Computed values

Task: estimate the GGA-PBE result for a 2D sheet of GeSb2Te4 (ε_biax = +0.75% in plane) (remark: doubtful: the gap is so narrow that the bands may be inverted).
Answer: average electron effective mass 0.09 m₀

Q: What does PW91+SOC give for a 2D sheet of NbMoS4 (remark: doubtful: it includes the strain energy of another functional's geometry)?
A: The E_form is -0.97 eV atom⁻¹.

Q: What does GGA-PBEsol give for TaNbN (space group #129)?
A: The electronic DOS in a window of about ±0.2 eV centered on the Fermi energy is 0.541 states/eV per atom, the modulus of rigidity (Hill average) is 122.8 GPa, the isotropic Young's modulus in the Voigt–Reuss–Hill (VRH) scheme is 320.7 GPa, the elastic modulus C11 is 465.6 GPa, the elastic modulus C12 is 183.7 GPa and the elastic modulus C13 is 188.1 GPa.

Task: estimate the GGA-PBE result for Sr2HfSnO6 (space group P4/mcc) (remark: doubtful).
Answer: hole effective mass (harmonic mean over directions) 2.258 m₀